tetragonal NaAuRe2O8 (I-4), at 3 GPa | BLYP (remark: doubtful) | direction-averaged hole mass m_h (harmonic mean) 4.015 m_0
ScGa2AlO6 (R3), -0.75% biaxial strain in the (0001) plane | GGA-PBEsol | direction-averaged hole mass m_h (harmonic mean) 2.071 m_0 | E_strained − E_unstrained 1.741 meV atom⁻¹ | average in-plane stress (tensile positive) -3.484 GPa
rhombohedral ScLaLuAlO6 (R3), on the lattice of ScLaBiAlO6 | r²SCAN | direction-averaged hole mass m_h (harmonic mean) 1.120 m_0
orthorhombic ordered Mg0.5Zn0.5O (Pmn2_1) | mBJ (remark: doubtful) | direction-averaged hole mass m_h (harmonic mean) 1.329 m_0